Calculated properties

* trigonal ordered CdSe0.5Te0.5 (P3m1, no. 156), -1.5% biaxial strain in the (0001) plane: DFT-r2SCAN E(ε) − E(0) 3.824 meV per atom, half-trace of the in-plane stress tensor (compression negative) -1.156 GPa
* HfSSe, sheet, +0.5% biaxial strain in its plane: PET-MAD-S 1.6 (machine-learned potential) E(ε) − E(0) 0.540 meV per atom, mean in-plane stress (σxx + σyy)/2 (negative in compression) 0.430 N/m
* cubic ordered Al0.75Ga0.25As (P-43m, no. 215), +1.5% biaxial strain in the (111) plane: DFT-r2SCAN (remark: doubtful: it includes the strain energy of another functional's geometry) E(ε) − E(0) 13.42 meV per atom
* cubic Ca3CTe (Pm-3m, no. 221), -2.25% uniaxial strain along [001]: RPBE E(ε) − E(0) 3.966 meV per atom, σ (uniaxial, tension positive) -2.098 GPa
* orthorhombic Li2CoCl4 (Cmmm, no. 65), -4.5% biaxial strain in the (001) plane, other dimensions held: MACE-MPA-0 (machine-learned potential) E(ε) − E(0) 17.75 meV per atom, half-trace of the in-plane stress tensor (compression negative) -3.441 GPa
* tetragonal BaCdPF (P4/nmm, no. 129), +4.5% biaxial strain in the (001) plane: MACE-MPA-0 (machine-learned potential) E(ε) − E(0) 21.23 meV per atom, half-trace of the in-plane stress tensor (compression negative) 2.982 GPa
* anatase titania, -2% uniaxial strain along [001]: GFN1-xTB (tight binding) E(ε) − E(0) 0.932 meV per atom, σ (uniaxial, tension positive) -1.489 GPa
* InGaAlN3 (Cm), +2% uniaxial strain along [100]: SevenNet-0 (machine-learned potential) E(ε) − E(0) 3.244 meV per atom, σ (uniaxial, tension positive) 4.097 GPa
* GaAlAsSb (Pmm2), -2.25% uniaxial strain along [100], other dimensions held: PET-OMat-S+D3(BJ) (machine-learned potential) E(ε) − E(0) 4.819 meV per atom, σ (uniaxial, tension positive) -2.688 GPa
* hcp Mg (P63/mmc), +0.75% uniaxial strain along [11-20]: MACE-MPA-0 (machine-learned potential) E(ε) − E(0) 0.179 meV per atom, σ (uniaxial, tension positive) 0.333 GPa
* KBe2BO3F2 (R32), -1.6% uniaxial strain along [11-20]: PET-OMat-S (machine-learned potential) E(ε) − E(0) 1.984 meV per atom, σ (uniaxial, tension positive) -3.130 GPa
* tetragonal Ga2AlP3 (I-4m2, no. 119), +0.5% uniaxial strain along [100]: GFN1-xTB (tight binding) E(ε) − E(0) 0.170 meV per atom, σ (uniaxial, tension positive) 0.495 GPa
* orthorhombic LiFeNbO4 (Imma, no. 74), +2.4% uniaxial strain along [100]: PET-OMat-S (machine-learned potential) E(ε) − E(0) 1.847 meV per atom, σ (uniaxial, tension positive) 2.012 GPa
* rhombohedral ZrSn3S8 (R-3m, no. 166), -0.75% biaxial strain in the (0001) plane: PET-OMat-S+D3(BJ) (machine-learned potential) E(ε) − E(0) 0.807 meV per atom, half-trace of the in-plane stress tensor (compression negative) -0.769 GPa
* rutile CrO2 (P42/mnm), -2.4% biaxial strain in the (110) plane: PET-OMat-S (machine-learned potential) E(ε) − E(0) 20.12 meV per atom, half-trace of the in-plane stress tensor (compression negative) -14.29 GPa
* trigonal GeBi4Te7 (P-3m1, no. 164), +2.25% shear strain between [11-20] and [1-100]: GFN1-xTB (tight binding) E(ε) − E(0) 1.265 meV per atom, τ_shear 0.622 GPa
* spinel Ni3O4, +3% biaxial strain in the (001) plane: PET-OMat-S (machine-learned potential) E(ε) − E(0) 3.192 meV per atom, half-trace of the in-plane stress tensor (compression negative) 2.134 GPa
* orthorhombic ZrPtSi (Pnma, no. 62), +1.5% biaxial strain in the (001) plane: DFT-PBEsol E(ε) − E(0) 7.879 meV per atom, half-trace of the in-plane stress tensor (compression negative) 5.128 GPa
* Ni3Ag3Sn2 (Amm2), -2% biaxial strain in the (001) plane: PET-OMat-S (machine-learned potential) E(ε) − E(0) 3.861 meV per atom, half-trace of the in-plane stress tensor (compression negative) -1.885 GPa
* Y2GeSnO7 (Cm), -2.25% biaxial strain in the (010) plane: optB88-vdW (remark: doubtful: it includes the strain energy of another functional's geometry) E(ε) − E(0) 6.797 meV per atom
* tetragonal CuIn3As2Se2 (P-4m2, no. 115), -1.5% uniaxial strain along [110]: DFT-PBEsol E(ε) − E(0) 0.695 meV per atom
* orthorhombic ordered Ba0.5Sr0.5Hf0.5Ti0.5O3 (Pmmm, no. 47), -3% uniaxial strain along [001], other dimensions held: AM05+U E(ε) − E(0) 13.08 meV per atom, σ (uniaxial, tension positive) -10.40 GPa
* orthorhombic Ta2NS (Amm2, no. 38), +2.4% uniaxial strain along [010], other dimensions held: PET-OMAD-S (machine-learned potential) E(ε) − E(0) 7.544 meV per atom, σ (uniaxial, tension positive) 7.195 GPa
* tetragonal ordered In0.25Sc0.5Al0.25N (P-4m2, no. 115), +0.75% biaxial strain in the (001) plane: DFT (LDA) E(ε) − E(0) 0.428 meV per atom, half-trace of the in-plane stress tensor (compression negative) 0.681 GPa